First-principles data

| compound | method | shortest interfacial Ni–Al bond, adsorbate Ni to surface Al [Å] | shortest interfacial C–Al bond, adsorbate C to surface Al [Å] | longest Ni-C bond length in the adsorbate [Å] | longest C-H bond length in the adsorbate [Å] | largest C-C bond length inside the adsorbate [Å] |
|---|---|---|---|---|---|---|
| Ni(CH2CHCH2) adsorbed on Al-terminated Ni2Al3(10-11) | rev-vdW-DF2 | 2.32 | 2.43 | 2.13 | 1.10 | 1.45 |